PBE0-D3(BJ) gives gaseous NBr a N-Br bond distance, center to ligand of 1.768 Å, a central N atomic charge from intrinsic atomic orbitals of -0.30 e and a net Bader charge on the N center of -0.28 e.